α-zinc pyrovanadate [C2/c, monoclinic]
functional: r²SCAN
hole self-trapping energy: 0.10 eV
depth of the self-trapped hole's level: 0.52 eV